We ran DFT-PBEsol on a (100)-oriented surface of Cu₄Al₃ (C2/m) (4.2 Å thick) and found that its vacuum work function is 4.54 eV.

When a (010) film of Ba₃Al₂Si₂ (ca. 10 Å thick, outermost barium exchanged for strontium) is calculated with DFT-r2SCAN, the density of states within about 0.2 eV of the Fermi energy is 0.598 states/eV per atom.

When rock-salt scandium nitride (Fm-3m) is calculated with WC, the density of states within about 0.4 eV of the Fermi energy is 0.037 states/eV per atom.

We ran DFT-r2SCAN on Mo3WPt6Au6 (I4mm) and found that its density of states within about 0.4 eV of the Fermi energy is 0.861 states/eV per atom, its spin polarization near the Fermi level is 23.64 % and its maximum local spin moment is 2.882 μ_B.

We ran DFT-PBEsol on a neutral Fe vacancy in FePd (R-3m) (32-atom cell) and found that its density of states within about 0.4 eV of the Fermi energy is 0.975 states/eV per atom, its spin polarization near the Fermi level is -61.90 %, its cell spin magnetic moment is 47.81 μ_B and its maximum local spin moment is 2.911 μ_B.

When a (0001)-oriented surface of alpha-quartz-type carbon dioxide (7.7 Å thick) is calculated with DFT-PBEsol, the surface energy γ is -0.72 J/m2.

We ran rev-vdW-DF2 on HfZrSn₂S₈ (Pm) and found that its directional harmonic mean hole mass ⟨1/m_h*⟩⁻¹ is 0.616 mₑ.

When Pb substituting for Y in YInGa2N4 (I-4) (1 in 4) is calculated with DFT-r2SCAN, the lattice parameter a is 4.884 angstrom, the unit cell dimension c is 9.383 angstrom, the mean dopant-site bond length (CN = 4) is 2.300 angstrom and the volumetric strain based on volume per atom is 0.590 %.

When the (100) surface of Mg2Cu2SnSb (Pmn21) (8.7 Å film) is calculated with DFT-PBEsol, the vacuum work function is 4.28 eV.

When Te_Pt⁰ in PtSeTe (P3m1) (27-atom host supercell, chemical potentials taken from the elemental phases) is calculated with PET-OMat-S (machine-learned potential), the formation energy E_f is 1.84 eV.

We ran SevenNet-l3i5 (machine-learned potential) on Zn_Al in NbRu₂Al (Fm-3m) (sublattice concentration 1/8) and found that its substitutional energy is 1.47 eV.

We ran DFT-PBEsol on a (110)-oriented surface of Fe₂PtNi (Pmmm) (6.4 Å thick) and found that its average nearest-neighbor distance is 2.479 angstrom, its film thickness t from the outermost nuclear positions is 4.285 angstrom and its minimum atomic pair distance r_min is 2.439 angstrom.